[GFN1-xTB (tight binding)] 2H-SiC [P63mc], started as wurtzite: energy relative to the R3m structure = 25.82 meV/atom